GAM predicts that MgAsTe2Br (C2/m, #12) (remark: doubtful: the gap is so narrow that the bands may be inverted) has an effective mass of electrons of 0.26 m₀.

SevenNet-0 (machine-learned potential) gives RuRh4 (I4/m, #87) an incompressibility of 244 GPa.

LDA predicts that YZrN2 (P4/mmm, #123) has a density of states N(E) averaged over approximately EF ± 0.4 eV of 0.238 states/eV per atom.

r²SCAN gives a neutral Cd vacancy (site 4 of 4) in Cd7ZnS8 (Imm2) (32-atom cell) a theoretical largest energy gap near the Fermi level of 0.753 eV and a theoretical energy gap between occupied and unoccupied states of 0.000 eV.